DFT results

Q: What does DFT-PBEsol give for the Pt-Pb compound Pt8Pb (space group I4/mmm)?
A: The density of states within about 0.2 eV of the Fermi level is 1.090 states/eV per atom.

Task: estimate the DFT-PBEsol result for the Mn-Co compound MnCo2 (space group Fd-3m).
Answer: density of states within about 0.2 eV of the Fermi level 1.114 states/eV per atom, spin polarisation near the Fermi level -54.59 %, shear modulus (Hill average) 69.55 GPa, Young's modulus (Hill average) 185.0 GPa, elastic constant C11 240.1 GPa and elastic constant C12 151.6 GPa

Task: estimate the DFT-HSE06 result for the barium bismuth selenide BaBi2Se6 (space group P-31m).
Answer: calculated band gap 0.00 eV

Task: estimate the DFT-HSE06 result for Zn5HgSe3Te3 (space group P3m1) (+6.75% shear strain between [11-20] and [1-100]).
Answer: calculated band gap 0.98 eV